Calculated properties

Within PBEsol, SnFe3Ge2 [P6/mmm] (-1.5% uniaxial strain along [11-20]) is found to have a wavenumber of the lowest-lying optical phonon at the Brillouin zone centre (negative if imaginary) of 87.75 cm^-1.